{"compound": "InSb", "expt.": "microindentation hardness = 225 kgf/mm² (zinc blende, 20 g load, PMT-3 microhardness tester), longitudinal speed of sound = 3.59 km/s (293 K), transverse speed of sound = 1.91 km/s (293 K), Debye temperature = 200 K (zincblende, from elastic constants)", "method": "DFT-r2SCAN", "Vickers hardness (empirical estimate) [GPa]": 3.390, "longitudinal speed of sound in a polycrystal [km/s]": 3.628, "transverse speed of sound in a polycrystal [km/s]": 2.008, "elastic Debye temperature [K]": 203.1}